crystal & space group & system & method & B$_{0}$ [GPa] & experiment \\
\hline
TiH$_{2}$ & I4/mmm & cell parameters taken from ZrH$_{2}$ & DFT-PBEsol & 46 & unstrained TiH2 (phase not stated): bulk modulus 142 GPa \\
Hf1 Se2 Sn1 Te2 & C2, #5 & - & DFT-PBE & 8 & - \\
Cd$_{3}$ZnTe$_{4}$ & P$\bar{4}$3m & - & DFT-PBEsol & 44 & - \\
AlIn$_{2}$P$_{3}$ & P3m1 & - & DFT (r2SCAN) & 75 & - \\